DFT results

HSE06 hybrid DFT run on monoclinic PdGeS4 in P2/m, at 8 GPa finished: calculated band gap = 0.0 eV
r2SCANh run on rhombohedral Ca2SSe in R-3m, +1.5% biaxial strain in the (0001) plane finished: calculated band gap = 3.2 eV
PET-OMAD-S (machine-learned potential) run on HfAu in P4/nmm finished: modulus of rigidity (Hill average) = 65.03 GPa, Young's modulus (Voigt–Reuss–Hill average) = 169.5 GPa, c11 = 195.2 GPa, c12 = 133.3 GPa, c13 = 107.0 GPa, c33 = 207.2 GPa
PET-OMat-S (machine-learned potential) run on tetragonal Ru-Rh-Pt-Al compound RuRhPt2Al4 in P4mm finished: modulus of rigidity (Hill average) = 79.91 GPa, Young's modulus (Voigt–Reuss–Hill average) = 210.1 GPa, c11 = 259.6 GPa, c12 = 174.4 GPa, c13 = 126.2 GPa, c33 = 329.5 GPa
GAM run on tetragonal Ag-Cu-Al compound AgCuAl2 in I-4m2 finished: DOS within ~0.2 eV of EF = 0.358 states/eV per atom, average band velocity magnitude at EF = 8.970 10⁵ m/s, orientationally averaged unscreened plasma frequency = 7.779 eV, orientationally averaged ρλ figure of merit = 8.471 10⁻¹⁶ Ω m²
r2SCAN meta-GGA run on LaRu2Si2N in I4/mmm, +3% uniaxial strain along [110], other dimensions held finished: DOS within ~0.2 eV of EF = 0.224 states/eV per atom, ΔE vs. the undeformed cell = 11.74 meV per atom, σ (uniaxial, tension positive) = 7.662 GPa
HSE06 hybrid DFT run on hexagonal TiSe (titanium selenide) in P6_3/mmc, -1% uniaxial strain along [0001] finished: softest optical mode frequency at q = 0 (negative if unstable) = 179.1 1/cm
GW (G0W0@HSE06) run on Ge2Si in P3m1, -1.5% biaxial strain in the (0001) plane finished: calculated band gap = 1.0 eV